Computed values

Formula & Case & Functional & Bond order (Wiberg) of the Ga–O linkage to the departing fragment & IAO charge on the central Ga atom [e] & Leaving O atom charge (IAO) [e] \\
\hline
second intermediate formed when HF with H3O⁺ cleaves the Ga-O bond of GaF2(H2O)-OGa(OH)2(H2O) (cluster model of Ga2O3) in water & 3 further explicit waters, etchant at 1 mol/L, its parts already together, a path on which the metal first binds the new group; at this point: with the bond whole and a new group other than water on the metal & ωB97M-V/SMD//B3LYP-D4 & 0.19 & 1.41 & -0.66 \\